First-principles data

compound; space group; method; result
monoclinic RuSrSi2; P21/m, #11; DFT (r2SCAN); "d_NN(Ru–Si) 2.36 angstrom; d_NN(Sr–Si) 3.10 angstrom"
rhombohedral ZrPu4O10; R-3m, #166; DFT (r2SCAN); "d_NN(Zr–O) 2.17 angstrom; d_NN(Pu–O) 2.31 angstrom"
Cs4PuCl7; C2/m; r2SCAN+rVV10; "d_NN(Pu–Cl) 2.67 angstrom; d_NN(Cs–Cl) 3.19 angstrom"
hexagonal BiNaCs2; P63/mmc, #194; r2SCAN+rVV10; "d_NN(Na–Bi) 3.38 angstrom; d_NN(Cs–Bi) 3.96 angstrom"
tetragonal Pd5MgY4; P4/mmm, #123; DFT (r2SCAN); "d_NN(Mg–Pd) 2.85 angstrom; d_NN(Y–Pd) 3.00 angstrom"
hexagonal Ta4MgSe8; P63/mmc, #194; DFT (r2SCAN); "d_NN(Ta–Se) 2.56 angstrom; d_NN(Mg–Se) 2.69 angstrom"
orthorhombic Pu2GdH8; Immm, #71; DFT (r2SCAN); "d_NN(Gd–H) 2.22 angstrom; d_NN(Pu–H) 2.28 angstrom; nearest-neighbour H–H distance 2.31 angstrom"
tetragonal CuFeSb; P4/nmm, #129; DFT (r2SCAN); "d_NN(Fe–Cu) 2.62 angstrom; d_NN(Cu–Sb) 2.67 angstrom"
orthorhombic Bi2Sc3Se; Fddd, #70; DFT (r2SCAN); "d_NN(Sc–Se) 2.81 angstrom; d_NN(Sc–Bi) 2.93 angstrom"
monoclinic CoFeSi2; Cm, #8; DFT (r2SCAN); "d_NN(Co–Si) 2.31 angstrom; d_NN(Fe–Si) 2.32 angstrom"
monoclinic Bi4YLa2Ca; P2/m, #10; r2SCAN+rVV10; "d_NN(Y–Bi) 3.19 angstrom; d_NN(Ca–Bi) 3.23 angstrom; d_NN(La–Bi) 3.27 angstrom"
monoclinic RuInCa2O6; C2/m, #12; DFT (r2SCAN); "d_NN(Ru–O) 1.95 angstrom; d_NN(In–O) 2.13 angstrom; d_NN(Ca–O) 2.31 angstrom"
triclinic C13H13NO2S; P-1, #2; r2SCAN+rVV10; "d_NN(C–H) 1.08 angstrom; d_NN(C–O) 1.22 angstrom; nearest-neighbour C–C distance 1.34 angstrom; d_NN(C–N) 1.37 angstrom; d_NN(C–S) 1.74 angstrom"
Rb2GeOSeS; C2/m; r2SCAN+rVV10; "d_NN(Ge–O) 1.85 angstrom; d_NN(Ge–S) 2.15 angstrom; d_NN(Ge–Se) 2.28 angstrom; d_NN(Rb–S) 3.24 angstrom"
trigonal InAuTe2; P3m1, #156; r2SCAN+rVV10; "d_NN(Au–Te) 2.63 angstrom; d_NN(In–Te) 2.78 angstrom"
orthorhombic AlNi2Nb2; Cmmm, #65; DFT (r2SCAN); "d_NN(Ni–Al) 2.45 angstrom; d_NN(Nb–Ni) 2.65 angstrom"
rhombohedral Na2MnC2O6; R-3, #148; r2SCAN+U; "d_NN(C–O) 1.29 angstrom; d_NN(Mn–O) 2.18 angstrom; d_NN(Na–O) 2.32 angstrom"
cubic CeLiFr2Br6; Fm-3m, #225; r2SCAN+U; "d_NN(Li–Br) 2.76 angstrom; d_NN(Ce–Br) 2.90 angstrom; d_NN(Fr–Br) 4.01 angstrom"
orthorhombic Ag5Sr2Li5; Pmmm, #47; DFT (r2SCAN); "nearest-neighbour Li–Li distance 2.76 angstrom; d_NN(Li–Ag) 2.77 angstrom; d_NN(Sr–Ag) 3.29 angstrom"
triclinic SnBeNa2F6; P1, #1; DFT (r2SCAN); "d_NN(Be–F) 1.53 angstrom; d_NN(Sn–F) 2.06 angstrom; d_NN(Na–F) 2.25 angstrom"
cubic SnFeBa2O6; Fm-3m, #225; r2SCAN+U; "d_NN(Fe–O) 1.98 angstrom; d_NN(Sn–O) 2.07 angstrom; d_NN(Ba–O) 2.87 angstrom"
orthorhombic Ba8Si6Bi; Pbcn, #60; DFT (r2SCAN); "nearest-neighbour Si–Si distance 2.38 angstrom; d_NN(Ba–Si) 3.26 angstrom; d_NN(Ba–Bi) 3.64 angstrom"
monoclinic Co6Ba4F19; C2, #5; r2SCAN+U; "d_NN(Co–F) 2.01 angstrom; d_NN(Ba–F) 2.65 angstrom"
Ba6PS3Cl2; C2/m; r2SCAN+rVV10; "d_NN(Ba–S) 3.13 angstrom; d_NN(Ba–P) 3.17 angstrom; d_NN(Ba–Cl) 3.27 angstrom"
BiSc4N3; P63/mmc; DFT (r2SCAN); "d_NN(Sc–N) 2.17 angstrom; d_NN(Bi–Sc) 3.11 angstrom"
monoclinic Ir2Rh6V; C2/m, #12; DFT (r2SCAN); "d_NN(Rh–Ir) 2.62 angstrom; nearest-neighbour Rh–Rh distance 2.63 angstrom; d_NN(V–Ir) 2.63 angstrom"
triclinic Ru4Fe2Y3; P-1, #2; DFT (r2SCAN); "d_NN(Fe–Ru) 2.58 angstrom; nearest-neighbour Fe–Fe distance 2.60 angstrom; d_NN(Y–Ru) 3.01 angstrom"
orthorhombic Mn3Mo13; Amm2, #38; DFT (r2SCAN); "nearest-neighbour Mn–Mn distance 2.68 angstrom; nearest-neighbour Mo–Mo distance 2.68 angstrom"
monoclinic GaNiLa4; P21/m, #11; DFT (r2SCAN); "d_NN(La–Ni) 2.74 angstrom; d_NN(La–Ga) 3.16 angstrom"
orthorhombic In5CuIrLa; Imm2, #44; DFT (r2SCAN); "d_NN(Cu–In) 2.61 angstrom; d_NN(Ir–In) 2.67 angstrom; d_NN(La–Ir) 3.23 angstrom"
hexagonal CrAgS2; P63/mmc, #194; DFT (r2SCAN); "d_NN(Ag–S) 2.36 angstrom; d_NN(Cr–S) 2.40 angstrom"
monoclinic PtBaO3; C2/m, #12; DFT (r2SCAN); "d_NN(Pt–O) 2.03 angstrom; d_NN(Ba–O) 2.75 angstrom"